DFT results

Calculations on tetragonal Pd5Sc4Y (space group #123) with r²SCAN yield a median phonon energy weighted by contribution to the resistivity at 77 K of 8.9 meV.
Calculations on orthorhombic B2BaS6 (space group #64) with r²SCAN yield a ν of the strongest IR band of 626 1/cm, an intensity of the strongest IR band of 986 km/mol, a total IR intensity of 2321 km/mol and a highest polar longitudinal optical phonon frequency of 711 1/cm.
With HSE06+SOC, we obtain for electrons in Sc4SeS5 (space group C2/m) a thermoelectric power (TEP) at 600 K with doping of 1e+18 per cubic centimetre of -544 μV K⁻¹, a thermoelectric power (TEP) at 600 K with doping of 1e+19 per cubic centimetre of -346 μV K⁻¹ and a thermoelectric power (TEP) at 600 K with doping of 1e+20 per cubic centimetre of -151 μV K⁻¹.
Calculations on Ruddlesden–Popper NaO4SmTi (space group #129) with r²SCAN (remark: has imaginary modes) yield a phonon ω_min (imaginary modes negative) of -89 1/cm, a high-frequency edge of the phonon DOS of 908 1/cm and a highest long-wavelength LO phonon frequency ωLO of 908 1/cm.
With r²SCAN+U, we obtain for hexagonal FeInO3 (space group #194) an average on-site force constant of Fe of 278 N/m, an average on-site force constant of In of 245 N/m and an average on-site force constant of O of 194 N/m.
Calculations on ScAl2CON (space group R-3m) with r²SCAN yield an εs of 19.0.
Calculations on monoclinic ordered BeGeAs0.5P1.5 (space group #5) (for T = 300 K) with r²SCAN yield an upper cut-off frequency enclosing 50% of the integrated spectral thermal conductivity κ(ω) for 100 nm grains of 97 1/cm and an upper cut-off frequency enclosing 90% of the integrated spectral thermal conductivity κ(ω) for 100 nm grains of 228 1/cm.
Calculations on In2TeO6 (space group Pnnm) (at 600 K) with r²SCAN yield a lattice contribution to the thermal conductivity along a within one grain of size 100 nm of 2.5 W m⁻¹ K⁻¹, an intragrain lattice thermal conductivity along b for a grain size of 100 nm of 5.2 W m⁻¹ K⁻¹ and a lattice thermal conductivity along the c axis within a single 100 nm grain of 3.9 W m⁻¹ K⁻¹.
With r²SCAN, we obtain for orthorhombic Fe2KSe3 (space group #63) a formation energy of -0.78 eV atom⁻¹.
With r²SCAN+U, we obtain for trigonal NiO6Pt2 (space group #162) an rms atomic displacement of nickel per Cartesian direction at 0 K of 0.040 Å, an rms atomic displacement of platinum per Cartesian direction at 0 K of 0.025 Å and an rms atomic displacement of oxygen per Cartesian direction at 0 K of 0.052 Å.
With r²SCAN, we obtain for rhombohedral AgLaO2 (space group #166) a ν of the strongest IR band of 268 1/cm, an intensity of the strongest IR band of 1539 km/mol, a total IR intensity of 2442 km/mol and a highest polar longitudinal optical phonon frequency of 614 1/cm.
With r²SCAN+rVV10, we obtain for tetragonal FeMnS2 (space group #115) (for T = 600 K) a median group velocity of heat-carrying phonons along the direction of lowest thermal conductivity of 1.2 km s⁻¹ and a median lifetime of heat-carrying phonons along the direction of lowest thermal conductivity of 11 ps.
With r²SCAN, we obtain for triclinic Li2O8W2Zn (space group #2) an average phonon frequency of the Li atoms of 353 1/cm, an average phonon frequency of the Zn atoms of 159 1/cm, an average phonon frequency of the W atoms of 197 1/cm and an average phonon frequency of the O atoms of 474 1/cm.
Calculations on Mg4P6N12Se (space group I-43m) with r²SCAN yield a highest polar longitudinal optical phonon frequency of 1173 1/cm.
With r²SCAN, we obtain for trigonal O6Ru2Sr (space group #162) (for T = 600 K) a lattice heat conductivity of 3.5 W m⁻¹ K⁻¹, a phonon thermal conductivity of the isotopically pure crystal of 3.5 W m⁻¹ K⁻¹, a κL at 100 nm grain size of 3.0 W m⁻¹ K⁻¹, a phonon thermal diffusivity of 1.3 mm²/s, a heat capacity at constant volume (Cv) of 2.79 MJ/(m³ K) and a heat-capacity-weighted anharmonic linewidth-to-frequency ratio in percent of 2.9.
With PBEsol+SOC, we obtain for hexagonal Cu2Th (space group #191) an ωp (E ∥ a) of 4.5 eV and a ħω_p,c of 4.2 eV.
Calculations on orthorhombic NbO7Y3 (space group #20) with r²SCAN yield a volume of 13.3 Å^3/atom.
With r²SCAN, we obtain for rhombohedral silver aluminium oxide (space group #160) an ordinary index of refraction no (E ⊥ c) of 2.212 and a n (E ∥ c) of 2.349.
Calculations on cubic AlFeRh2 (space group #225) with PBEsol yield a ħω_p (majority spin) of 3.9 eV, a density of states at the Fermi energy in the majority spin channel of 0.081 per eV per atom, an electron-phonon coupling strength in the majority-spin channel of 0.09, a transport EPC parameter in the majority spin channel of 0.092, a spin-resolved plasma frequency (minority channel) of 1.9 eV and a N(EF) for minority spin of 1.14 per eV per atom.
Calculations on negative charge carriers (e⁻) in monoclinic ordered Bi2Se0.5S2.5 (space group #12) with r²SCAN+SOC (remark: The undoped crystal's own electrons and holes change the coefficient by 10 μV/K or more up to 10¹⁸ per cm³ at 300 K, up to 10¹⁹ at 600 K and up to 10²⁰ at 900 K, and the second set's often at heavier doping and lower temperature too. Those values hang on the gap, and on giving electrons and holes the same relaxation time. r2SCAN usually makes a gap too narrow. HSE06 gives these bands a gap of 0.44 eV) yield a (PF/τ)_max (300 K) of 7.3 ×10¹⁰ W/(m K² s), a (PF/τ)_max (600 K) of 20 ×10¹⁰ W/(m K² s) and a (PF/τ)_max (900 K) of 31 ×10¹⁰ W/(m K² s).
Calculations on Ga-1212 Cu2EuGaO7Sr2 (for T = 300 K) with r²SCAN yield a 3rd-order/2nd-order force ratio in percent for thermal displacements with classical statistics of 19, a percent 4-phonon contribution to τ⁻¹ of heat-carrying phonons of 8 and a tunnelling contribution as a percentage of thermal conductivity of 15.
Calculations on hexagonal ordered SrAgSb0.5P0.5 (space group #187) (for T = 300 K) with r²SCAN+rVV10 yield a 3rd-order/2nd-order force ratio in percent for thermal displacements with classical statistics of 21, a percent 4-phonon contribution to τ⁻¹ of heat-carrying phonons of 14 and a tunnelling contribution as a percentage of thermal conductivity of 5.
With r²SCAN+U, we obtain for cubic Bi2Fe2O7 (space group #227) (remark: has imaginary modes; may be too low, without LO-TO splitting) a high-frequency edge of the phonon DOS of 528 1/cm.
Calculations on monoclinic LiO12P4Sm (space group #15) (for T = 600 K) with r²SCAN yield an upper cut-off frequency enclosing 50% of the integrated spectral thermal conductivity κ(ω) for 100 nm grains of 61 1/cm and an upper cut-off frequency enclosing 90% of the integrated spectral thermal conductivity κ(ω) for 100 nm grains of 550 1/cm.
Calculations on K2AuTaS4 (space group Fddd) with r²SCAN+rVV10 (remark: has imaginary modes) yield a phonon ω_min (imaginary modes negative) of -13 1/cm and a high-frequency edge of the phonon DOS of 430 1/cm.
With r²SCAN+SOC, we obtain for monoclinic ordered ZnTe0.5Se0.5 (space group #8) an undoped electrical conductivity over relaxation time at 900 K of 0.00041 ×10¹⁸ per Ω m s.
Calculations on Hg2Mo2O7 (space group P-1) with r²SCAN yield an optical dielectric constant of 5.39, an ionic permittivity of 10.2, a refractive index (RI) of 2.32, a birefringence δ of 0.539, a sub-bandgap reflectance of 0.158 and an electronic polarizability αe of 23.6 Å³ per formula unit.
With r²SCAN+SOC, we obtain for p-type carriers in tetragonal AgHg2InS4 (space group #121) (remark: The undoped crystal's own electrons and holes change the coefficient by 10 μV/K or more up to 10¹⁹ per cm³ at 600 K and up to 10²⁰ at 900 K, and the second set's often at heavier doping and lower temperature too. Those values, of which some even have their sign reversed, hang on the gap, and on giving electrons and holes the same relaxation time. r2SCAN usually makes a gap too narrow. HSE06 gives these bands a gap of 0.90 eV) a thermoelectric power (TEP) at 900 K with doping of 1e+18 per cubic centimetre of -112 μV K⁻¹, a thermoelectric power (TEP) at 900 K with doping of 1e+19 per cubic centimetre of 30 μV K⁻¹, a thermoelectric power (TEP) at 900 K with doping of 1e+20 per cubic centimetre of 310 μV K⁻¹ and a thermoelectric power (TEP) at 900 K with doping of 1e+21 per cubic centimetre of 156 μV K⁻¹.
Calculations on orthorhombic AlBeNa3O8Si2 (space group #18) (for T = 600 K) with r²SCAN yield a lattice contribution to the thermal conductivity along a within one grain of size 100 nm of 2.3 W m⁻¹ K⁻¹, an intragrain lattice thermal conductivity along b for a grain size of 100 nm of 2.3 W m⁻¹ K⁻¹ and a lattice thermal conductivity along the c axis within a single 100 nm grain of 1.9 W m⁻¹ K⁻¹.
Calculations on electrons in ScAs3S6 (space group P21/m) with r²SCAN+SOC (remark: The undoped crystal's own electrons and holes change the coefficient by 10 μV/K or more up to 10¹⁸ per cm³ at 900 K, and the second set's often at heavier doping and lower temperature too. Those values hang on the gap, and on giving electrons and holes the same relaxation time. r2SCAN usually makes a gap too narrow. HSE06 gives these bands a gap of 1.25 eV) yield a thermoelectric power (TEP) at room temperature with doping of 1e+18 per cubic centimetre of -498 μV K⁻¹, a thermoelectric power (TEP) at room temperature with doping of 1e+19 per cubic centimetre of -302 μV K⁻¹, a thermoelectric power (TEP) at room temperature with doping of 1e+20 per cubic centimetre of -120 μV K⁻¹ and a thermoelectric power (TEP) at room temperature with doping of 1e+21 per cubic centimetre of -19 μV K⁻¹.
Calculations on p-type carriers in orthorhombic BBe2HO4 (space group #61) with r²SCAN+SOC yield a thermoelectric power (TEP) at room temperature with doping of 1e+18 per cubic centimetre of 644 μV K⁻¹, a thermoelectric power (TEP) at room temperature with doping of 1e+19 per cubic centimetre of 446 μV K⁻¹, a thermoelectric power (TEP) at room temperature with doping of 1e+20 per cubic centimetre of 252 μV K⁻¹ and a thermoelectric power (TEP) at room temperature with doping of 1e+21 per cubic centimetre of 77 μV K⁻¹.
With HSE06+SOC, we obtain for negative charge carriers (e⁻) in orthorhombic Al4GeS7 (space group #31) a (PF/τ)_max (300 K) of 9.3 ×10¹⁰ W/(m K² s), a (PF/τ)_max (600 K) of 18 ×10¹⁰ W/(m K² s) and a (PF/τ)_max (900 K) of 20 ×10¹⁰ W/(m K² s).